First-principles data

formula  space group  theory  result
Sn2SeCl2  R-3m  r²SCAN+rVV10  density of states effective mass for electrons 0.41 mₑ; effective density of states in the conduction band at 300 K 6.6e+18 per cm³; E_CB2 − E_CB1 1.26 eV; effective hole mass 0.67 mₑ; density-of-states mass md* for holes 0.65 mₑ; effective valence band density of states (300 K) 1.3e+19 per cm³
thallium protactinium neptunium oxide Tl₂PaNpO₆  I4/mmm  DFT-r2SCAN  density of states effective mass for electrons 9.9 mₑ; effective density of states in the conduction band at 300 K 7.8e+20 per cm³; energy distance to the next-lowest conduction band with the same spin orientation 0.03 eV; energy distance to the bottom of the conduction band of opposite spin 0.41 eV; effective hole mass 5.7 mₑ; density-of-states mass md* for holes 5.2 mₑ
C₄H₇BF₂N₂O₂  P2₁/c  r²SCAN+rVV10  density of states effective mass for electrons 8.4 mₑ; effective density of states in the conduction band at 300 K 6.1e+20 per cm³; E_CB2 − E_CB1 0.00 eV; effective hole mass 20 mₑ; density-of-states mass md* for holes 16 mₑ; effective valence band density of states (300 K) 1.6e+21 per cm³
sodium holmium scandium selenide Na₃HoSc₂Se₆  C2/m  DFT-r2SCAN  density of states effective mass for electrons 1.6 mₑ; effective density of states in the conduction band at 300 K 5.2e+19 per cm³; E_CB2 − E_CB1 0.24 eV; effective hole mass 0.65 mₑ; density-of-states mass md* for holes 1.4 mₑ; effective valence band density of states (300 K) 4e+19 per cm³